Calculated properties

At the PBEsol+SOC level, the As_Si defect (site 1 of 4) in Pt3PdSi4 in Pm (25% As substitution) shows an average DOS within approximately ±0.4 eV of the Fermi level of 0.337 states/eV per atom.
At the DFT-r2SCAN level, HfTi2N3 in P-3m1 shows an average DOS within approximately ±0.4 eV of the Fermi level of 0.359 states/eV per atom.
At the revPBE level, B3N2P in P3m1 shows an average DOS within approximately ±0.4 eV of the Fermi level of 0.053 states/eV per atom.
According to r2SCAN+D3(BJ), HfPt2Se3S2Te in Cm (remark: doubtful) has an average DOS within approximately ±0.4 eV of the Fermi level of 0.157 states/eV per atom.
According to DFT (LDA), Hf2Pt5NiSi8 in Pm has an average DOS within approximately ±0.4 eV of the Fermi level of 0.488 states/eV per atom.
At the revPBE level, Hf substituting for Ta in TaN in P-6m2 (under -2.4% of biaxial strain in the (0001) plane, 25% Hf) shows an average DOS within approximately ±0.4 eV of the Fermi level of 0.325 states/eV per atom.
At the DFT-r2SCAN level, a (001) slab of ZrSb in P213 (t_film = 5.6 Å) shows an average DOS within approximately ±0.4 eV of the Fermi level of 0.490 states/eV per atom.
According to DFT-PBEsol, AlCu in P4/mmm has an average DOS within approximately ±0.4 eV of the Fermi level of 0.303 states/eV per atom, a Drude ħω_p (rms average over x, y and z) of 8.046 eV, an ab-plane unscreened plasma frequency of 7.468 eV, an intraband plasma energy for polarisation parallel to the c axis of 9.093 eV, a ρ_0λ averaged over transport directions of 8.206 10⁻¹⁶ Ω m² and a ρ_0λ within the basal plane of 9.430 10⁻¹⁶ Ω m².
At the DFT-PBEsol level, CoAu in P4/mmm shows an average DOS within approximately ±0.4 eV of the Fermi level of 1.297 states/eV per atom, a degree of spin polarisation around E_F of -77.44 %, a largest atomic spin magnetic moment of 1.702 Bohr magnetons, a Drude ħω_p (rms average over x, y and z) of 6.632 eV, an ab-plane unscreened plasma frequency of 6.658 eV and an intraband plasma energy for polarisation parallel to the c axis of 6.580 eV.
At the BLYP level, PtCoCu6 in P4/mmm (remark: doubtful) shows an average DOS within approximately ±0.4 eV of the Fermi level of 0.699 states/eV per atom and a degree of spin polarisation around E_F of -52.13 %.
According to DFT-PBEsol, Fe2Ni2Tl2Te3S in C2 (remark: not the ground state) has an average DOS within approximately ±0.4 eV of the Fermi level of 0.854 states/eV per atom, a degree of spin polarisation around E_F of -6.73 %, a largest atomic spin magnetic moment of 1.977 Bohr magnetons and a mixing enthalpy with respect to I-4m2 FeNiTlS2 and I-4m2 FeNiTlTe2 of 9.928 meV/atom.
According to DFT-PBEsol, the neutral v_C defect in rock salt VC in Fm-3m (supercell of 32 atoms) has an average DOS within approximately ±0.4 eV of the Fermi level of 0.521 states/eV per atom.
At the DFT (LDA) level, VCoSi in Pnma shows an average DOS within approximately ±0.4 eV of the Fermi level of 0.810 states/eV per atom.
At the DFT-PBE level, InAuSb2 in R3m shows an average DOS within approximately ±0.4 eV of the Fermi level of 0.644 states/eV per atom.
At the DFT-PBE level, the neutral V_C defect (2-fold site) in Ga4C in R-3m (supercell of 30 atoms) shows an average DOS within approximately ±0.4 eV of the Fermi level of 0.307 states/eV per atom.
At the rev-vdW-DF2 level, Ga substituting for W in NbWS2Te2 in P-6m2 (1 in 4) shows an average DOS within approximately ±0.4 eV of the Fermi level of 0.469 states/eV per atom.
At the DFT-PBEsol level, the Hg_Ga defect in In2GaAs2Sb in P3m1 (1 out of 4) shows an average DOS within approximately ±0.4 eV of the Fermi level of 0.142 states/eV per atom.
At the DFT-PBE level, Si substituting for Ge in BeGeAs2 in R3m (1 in 7) shows an average DOS within approximately ±0.4 eV of the Fermi level of 0.072 states/eV per atom.
According to PBE+D3, the Sb_Se defect in beta-AuSe (1 out of 18) has an average DOS within approximately ±0.4 eV of the Fermi level of 0.237 states/eV per atom.
According to DFT-PBEsol, GeSiCSn in P63mc has an average DOS within approximately ±0.4 eV of the Fermi level of 0.093 states/eV per atom.
At the DFT-r2SCAN level, the Al_Ge defect (10-fold site) in MoGeSi in Pmn21 (25% Al substitution) shows an average DOS within approximately ±0.4 eV of the Fermi level of 0.234 states/eV per atom.
At the TPSS level, the Cd_Sn defect in Au5Sn in R32 (1 out of 4) (remark: doubtful) shows an average DOS within approximately ±0.4 eV of the Fermi level of 0.316 states/eV per atom.
At the DFT-PBE level, the As_Si defect (14-fold site) in TiTaSi4 in F222 (1 out of 24) shows an average DOS within approximately ±0.4 eV of the Fermi level of 0.294 states/eV per atom.
At the PBE+D3 level, the neutral N_i defect in Cu2Zn in I4/mmm (supercell of 27 atoms) shows an average DOS within approximately ±0.4 eV of the Fermi level of 0.275 states/eV per atom.